First-principles data

[r²SCAN] lithium calcium lead chloride (Li2CaPbCl6) [R3]: electron effective mass = 1.30 m_e
[r²SCAN] LiAl(CN2)2 [Pbcn]: electron effective mass = 0.86 m_e
[r2SCAN+rVV10] potassium aluminum arsenide (K3AlAs2) [P-1]: electron effective mass = 0.27 m_e
[r2SCAN+rVV10] C4H6N11NaO2 [C2/c]: electron effective mass = 3.20 m_e
[r2SCAN+rVV10] LiPbSeI [R3m]: electron effective mass = 0.34 m_e
[r2SCAN+rVV10] PrSI [R-3m]: electron effective mass = 1.30 m_e
[r2SCAN+rVV10] C17H16Cl2N2 [P-1]: electron effective mass = 7.40 m_e
[r2SCAN+rVV10] cadmium zirconium chloride (CdZrCl6) [P-31m]: electron effective mass = 6.00 m_e